First-principles data

LAK + Boltzmann transport with a constant mean free path predicts that ZrBr (space group R-3m) (r2SCAN structure) (remark: the same calculation in r2SCAN missed its lab check; without dispersion, so weakly bound layers or chains may lie too far apart; its Fermi surface is small, so slight doping could change this greatly; it has a gap, or nearly one, in some functional, so may be no metal; the mean Hall coefficient's sign depends on the scattering that is assumed; so anisotropic that a polycrystal's value can lie far from the mean; numerically unsure, as it hardly conducts in one direction) has an ordinary Hall coefficient for B ∥ a and ω_cτ ≪ 1 at 295 K (R_H < 0 for electrons) of -256 ×10⁻¹⁰ m³/C, an ordinary part of the weak-field Hall coefficient at 295 K for H//c (R_H < 0 if electron-like) of 298 ×10⁻¹⁰ m³/C and an ordinary ⟨R_H⟩ (295 K, B → 0, orientation average) of -71.3 ×10⁻¹⁰ m³/C.
r²SCAN + Boltzmann transport with a constant relaxation time gives Ti3O (space group P-31c) (r2SCAN structure) (remark: this method missed its lab check on Hall coefficients for a constant mean free path; the mean Hall coefficient's sign depends on the scattering that is assumed; so anisotropic that a polycrystal's value can lie far from the mean) an ordinary Hall coefficient for B ∥ a and ω_cτ ≪ 1 at 295 K (R_H < 0 for electrons) of -5.85 ×10⁻¹⁰ m³/C, an ordinary part of the weak-field Hall coefficient at 295 K for H//c (R_H < 0 if electron-like) of 11.1 ×10⁻¹⁰ m³/C and an ordinary ⟨R_H⟩ (295 K, B → 0, orientation average) of -0.199 ×10⁻¹⁰ m³/C.
PBEsol + Boltzmann transport with a constant mean free path gives HfRhGe (space group Pnma, #62) (r²SCAN meta-GGA geometry, axes labelled c, a, b from longest to shortest) (remark: the same calculation in r2SCAN missed its lab check) an ordinary Hall coefficient for B ∥ a and ω_cτ ≪ 1 at 295 K (R_H < 0 for electrons) of -0.930 ×10⁻¹⁰ m³/C, a low-field Hall coefficient R_0 for H ∥ b at T = 295 K of 1.96 ×10⁻¹⁰ m³/C, an ordinary part of the weak-field Hall coefficient at 295 K for H//c (R_H < 0 if electron-like) of 1.55 ×10⁻¹⁰ m³/C and an ordinary ⟨R_H⟩ (295 K, B → 0, orientation average) of 0.861 ×10⁻¹⁰ m³/C.
PBEsol + Boltzmann transport with a constant relaxation time predicts that SrNi2Ge2 (space group I4/mmm, #139) (relaxed using the r2SCAN functional) (remark: the same calculation in r2SCAN missed its lab check on Hall coefficients for a constant mean free path) has an ordinary Hall coefficient for B ∥ a and ω_cτ ≪ 1 at 295 K (R_H < 0 for electrons) of 1.61 ×10⁻¹⁰ m³/C, an ordinary part of the weak-field Hall coefficient at 295 K for H//c (R_H < 0 if electron-like) of 0.372 ×10⁻¹⁰ m³/C and an ordinary ⟨R_H⟩ (295 K, B → 0, orientation average) of 1.20 ×10⁻¹⁰ m³/C.